Ga vacancy with added 3 H near the interface of amorphous Al2O3 on amorphous InGaZnO4, in the amorphous InGaZnO4, 0.4 Å away from interface 1 by hybrid DFT (HSE06) (remark: one site in one model) → net spin moment (charge state +3) 1 μB, largest Hirshfeld spin of one atom, on O (charge state +3) 0.54 μB
O vacancy with added F near the interface of Al2O3 on Al0.25Ga0.75N(0001), interface 1, Al0.25Ga0.75N (0001) (Ga face)/amorphous Al2O3, d = 0.8 Å into the Al2O3 by hybrid DFT (HSE06) (remark: one site in one model) → net spin moment (charge state +1) 0.00 μB, length of the F atom's shortest bond, to Al (charge state +1) 1.9 Å, intrinsic atomic orbital (IAO) charge of the F atom (charge state +1) -0.44 e
Si dangling bond (backed by two O and one Si) with added H near the interface of SiO2 on Si(001) (model 2), in the amorphous SiO2, 0.9 Å away from interface 1 by hybrid DFT (HSE06) (remark: one site in one model) → net spin moment (charge state 0) 0.00 μB
interstitial H near the a-HfO2/a-In2O3 interface, 5.4 Å from interface 2 in a-HfO2, bonded to 1 O for q = +1 and to 2 Hf for q = -1 by hybrid DFT (HSE06) (remark: one site in one model) → net spin moment (charge state -1) 0.00 μB, length of the H atom's shortest bond, to Hf (charge state -1) 1.884 Å, intrinsic atomic orbital (IAO) charge of the H atom (charge state -1) -0.28 e
near-interface C dangling bond with three Si back-bonds at SiO2/4H-SiC(1-100), interface 2, 1.4 Å inside the 4H-SiC by hybrid DFT (HSE06) (remark: one site in one model) → net spin moment (charge state 0) 1 μB, length of the C atom's shortest bond, to Si (charge state 0) 1.842 Å, intrinsic atomic orbital (IAO) charge of the C atom (charge state 0) -0.83 e, largest Hirshfeld spin of one atom, on C (charge state 0) 0.60 μB
threefold-coordinated N with a dangling bond (bonded to two Ga and one Al) near Si3N4/Al0.25Ga0.75N interfaces on polar Al0.25Ga0.75N faces, d = 1.0 Å into Al0.25Ga0.75N, interface 2: N-polar Al0.25Ga0.75N(000-1)/Si3N4 by hybrid DFT (HSE06) (remark: one site in one model; the defect moves or rebonds away from this site) → net spin moment (charge state -1) 0.00 μB, length of the N atom's shortest bond, to Si (charge state -1) 1.866 Å, intrinsic atomic orbital (IAO) charge of the N atom (charge state -1) -0.94 e
interstitial H near the interface of SiO2 on the polar faces of GaN, 2.4 Å into the amorphous SiO2 from interface 2, the N face, (000-1), of GaN against SiO2, bonded to 1 O at charge +1, bonded to 1 Ga at charge -1 by hybrid DFT (HSE06) (remark: one site in one model) → net spin moment (charge state +1) 0.00 μB, length of the H atom's shortest bond, to O (charge state +1) 1.033 Å, intrinsic atomic orbital (IAO) charge of the H atom (charge state +1) 0.40 e
one O2 molecule on free-standing pristine graphene, noncovalently adsorbed by r2SCAN+rVV10 → net spin moment 2 μB
an O vacancy with added H near the interface of amorphous Al2O3 on amorphous InGa3Zn2O8, 2.6 Å into the amorphous InGa3Zn2O8 from interface 1 by hybrid DFT (HSE06) (remark: one site in one model; the passivant doesn't stay bonded at the defect) → net spin moment (charge state +1) 0.00 μB, length of the H atom's shortest bond, to O (charge state +1) 0.966 Å, intrinsic atomic orbital (IAO) charge of the H atom (charge state +1) 0.39 e
one O2 molecule on suspended single-layer h-BN with a tetravacancy (one N plus its three neighbors) whose 6 edge atoms are substituted with O, at the penetration transition state by HSE06-D3(BJ) on r2SCAN+rVV10 geometries → net spin moment 2 μB, theoretical gap between the filled and empty levels at Γ (in a periodic sheet of 68 atoms) 5.01 eV
F-for-S substitution in a freestanding 1T-phase PtS2 monolayer by hybrid DFT (HSE06) (remark: such sites, shapes and spins missed their lab check) → net spin moment (charge +1) 0.0 μB, distance from the F atom to its nearest neighbour, Pt (charge +1) 2.26 Å, Bader charge of the F atom (charge +1) -0.67 e, net spin moment (charge 0) 1 μB, distance from the F atom to its nearest neighbour, Pt (charge 0) 2.16 Å, Bader charge of the F atom (charge 0) -0.66 e
adjacent Mo and Se vacancies in a freestanding 2H-MoSe2 monolayer by hybrid DFT (HSE06) (remark: such sites, shapes and spins missed their lab check) → net spin moment (charge +1) 1 μB